Computed values

1. Re at the symmetric Σ17 [001] tilt grain boundary with (530) boundary plane in bcc Mo, on a Mo site at a distance of 1.9 Å from the grain boundary plane, 1 solute atom per 0.87 nm² of boundary: r²SCAN (remark: this method missed its lab check) energy change on moving the solute from a substitutional site in bulk Mo to the segregation site -0.08 eV
2. Sn segregant at the coincidence interface between Mo(110) and β-Si₃N₄(0001), solute at the most open of the Mo sites, 1.05 nm² of interface per solute, matching 15:2 surface unit cells, rotated 19.5°, Si₃N₄ at 3.6% and 1.5% strain: r²SCAN (remark: not checked against measurements; an idealized interface, with no sites tried inside the Si3N4) energy change on moving the solute from a substitutional site in bulk Mo to the segregation site -1.11 eV